Simulation summary

Ca$_{3}$Pt$_{7}$Cu$_{2}$ in C2/m, neutral Cu antisite on the Ca site (16-fold site), 36-atom cell, from the pure elements by optB88-vdW (remark: doubtful: it includes the strain energy of another functional's geometry) → formation enthalpy 3.23 eV
In$_{2}$AlP$_{3}$ in P2$_{1}$, neutral vacancy on the In sublattice (site 1 of 2), 24-atom cell, from the pure elements by BEEF-vdW (remark: doubtful: it includes the strain energy of another functional's geometry) → formation enthalpy 3.66 eV
HfZr3P4 in P3m1, neutral P vacancy (site 2 of 4), 32-atom cell, from the pure elements by r2SCAN meta-GGA → formation enthalpy 4.00 eV
MgCd$_{5}$S$_{2}$Se$_{4}$ in R3, neutral vacancy on the Cd sublattice (next to 4 Se), 24-atom cell, from the pure elements by DFT (PBEsol) → formation enthalpy 3.56 eV
AuInTe$_{2}$ in Pbcn, neutral vacancy on the In sublattice, 32-atom cell, from the pure elements by HSE06+D3(BJ) (remark: doubtful: it includes the strain energy of another functional's geometry) → formation enthalpy 3.56 eV
Ti4RhBi2 in C2/c, neutral Ti vacancy, 28-atom cell, from the pure elements by HSE06 hybrid DFT (remark: doubtful: it includes the strain energy of another functional's geometry) → formation enthalpy 1.85 eV
WMoAl2 in P4mm, neutral W vacancy, 32-atom cell, from the pure elements by r2SCAN+SOC → formation enthalpy 2.67 eV
SnSi6CGe6 in P1, neutral Ge vacancy (site 6 of 6), 28-atom cell, from the pure elements by PET-OMAD-S (machine-learned potential) → formation enthalpy 1.13 eV
TiAuIn$_{2}$ in P4/mmm, neutral vacancy on the Au sublattice, 32-atom cell, from the pure elements by DFT (PBEsol) → formation enthalpy 1.40 eV
TiCrAl6 in P4/mmm, neutral Ti vacancy, 32-atom cell, from the pure elements by DFT (PBEsol) → formation enthalpy 2.56 eV
YPt$_{2}$Al in R$\bar{3}$m, neutral vacancy on the Pt sublattice, 32-atom cell, from the pure elements by HSE06 hybrid DFT (remark: doubtful: it includes the strain energy of another functional's geometry) → formation enthalpy 1.80 eV
ZrCu$_{4}$Al$_{8}$ in Immm, neutral C at an interstitial site, 26-atom cell, from the pure elements by r2SCAN+SOC (remark: doubtful: it includes the strain energy of another functional's geometry) → formation enthalpy 0.76 eV